First-principles data

[rev-vdW-DF2//r2SCAN+rVV10] SiH2I2 adsorbate on a dried a-SiO2 slab with strained, exposed Si and 1.4 free OH groups/nm², coverage 0.69 per nm², reacted: split into SiHI2 (on O) and H (on Si), 1 Si-H bond opened (remark: the same calculation in r2SCAN+rVV10 missed its lab check; one small patch, and a learned potential made the glass; the surface is metastable, as it has a lower form; other products may be lower): reactive adsorption energy from the gas (negative if exothermic) = -2.67 eV
[rev-vdW-DF2//r2SCAN+rVV10] N2O/Si(100)-(2×1) with OH and H on opposite ends of each dimer and every OH on the same side of the row, coverage 0.85 per nm², reacted: split into N2 (unbound) and O (on Si), 1 N-O bond opened (remark: not checked against measurements; other products may be lower): reactive adsorption energy from the gas (negative if exothermic) = -4.60 eV